HSE06 run on tetragonal Rb2Sr2AsSb [P4mm] finished: mass per unit volume = 3.493 g/cm³, mean nearest-neighbour (NN) spacing = 3.312 Å, a = 5.559 Å, c-axis length = 8.349 Å, average of the 4 shortest interatomic distances from the Sr site = 3.225 Å
HSE06 run on PdCuZn [I4mm] (remark: doubtful: it relaxed to a cell whose proportions differ from the given one's by over 8%) finished: elastic stiffness c44 = 71.76 GPa
r²SCAN run on tetragonal AgAuZnGeTe4 [I-4], keeping the AgAuCdGeTe4 lattice finished: mean nearest-neighbour (NN) spacing = 2.715 Å, average of the 4 shortest interatomic distances from the Zn site = 2.707 Å
PET-MAD-S 1.6 (machine-learned potential) run on trigonal Ta2VSi2C5 [P3m1] finished: shear modulus (VRH average) = 106.1 GPa, Young's modulus (Voigt–Reuss–Hill average) = 273.6 GPa, elastic stiffness c11 = 376.1 GPa, elastic stiffness c12 = 114.9 GPa, elastic stiffness c13 = 138.2 GPa, elastic stiffness c33 = 421.1 GPa
HSE06 run on In2Ga3As5 [I-4m2] finished: calculated VBM–CBM gap = 0.75 eV [measured: Ga0.6In0.4As (alloy, F-43m): band gap 0.9 eV (polycrystal, direct, n-type, extrapolated to 0 K, optical absorption)]
PET-OMAD-S (machine-learned potential) run on orthorhombic TiNb3B4 [Pmm2] finished: volume per atom = 11.0 Å^3/atom
r²SCAN run on rhombohedral aluminium carbide, (10-10) plane strained biaxially by +1% finished: ΔE vs. the undeformed cell = 2.635 meV per atom, mean in-plane stress σ_∥ (positive = tensile) = 3.684 GPa
PET-OMAD-S (machine-learned potential) run on MgGa2SnN4 [I-42m] finished: elastic stiffness c44 = 106.6 GPa, Poisson's ratio (Hill) = 0.284, longitudinal acoustic velocity (polycrystalline average) = 6.735 km/s, v_t (polycrystal) = 3.696 km/s, Debye temperature from elastic constants = 527.3 K